First-principles data

According to DFT-PBEsol, the (010) facet of Cu2GeTe3 (space group Imm2, #44) (6.3 Å film) has a surface energy per unit area of 0.39 J/m2. According to DFT-r2SCAN, a (001)-oriented film of La3Pt2Cu4 (about 8 Å thick ({10-11} on the underlying hexagonal axes), with Au for the outermost Cu) has a DOS within ~0.2 eV of EF of 0.520 states/eV per atom. At the HSE12s level, a Sn_Ga center in Ti5Ru4Ga (space group P4/mmm, #123) (1 in 4) shows a DOS within ~0.4 eV of EF of 0.382 states/eV per atom. At the DFT-PBEsol level, Sr3Ca4Zn (space group P4/mmm) shows a DOS within ~0.4 eV of EF of 1.185 states/eV per atom.